monoclinic HfO2, complex of Cu at an interstitial site and a Sr dopant on a Hf site, charge +2, spin 1/2, about C1 symmetry, nucleus: O with 1 O at 2.09 Å and 4 Hf at 2.15 to 2.45 Å, 2.09 Å from the atom with the most spin; DD-PBE0 on HSE06 geometries; ¹⁷O hyperfine coupling (Axx + Ayy + Azz)/3: -72.3 MHz; anisotropic ¹⁷O hyperfine coupling constant b (A∥ = a + 2b): -65.8 MHz; oxygen-17 quadrupole coupling constant (QCC): -5.91 MHz; site spin magnetisation (Voronoi-cell integration): 0.396 electrons